Calculated properties

LaTh2Mn3C6 [Amm2], u: 5.7, j: 0.67, double counting: fixed, bands: r2scan, kelvin: 600; r2SCAN+DMFT at 600 K with U = 5.7 eV, J = 0.67 eV and a fixed double counting; smaller of the magnetic-ion shares of the valence and conduction band edge states in DMFT, taken as 0 when no gap exists or a wide band sets it 0.00 %
ponomarevite (K$_4$Cu$_4$OCl$_{10}$); a test of r2SCAN+U's magnetic order (no splitting calculated) (remark: not an altermagnet, but too close in energy to one to be ranked); average altermagnetic spin splitting (HSE06) 0.000 eV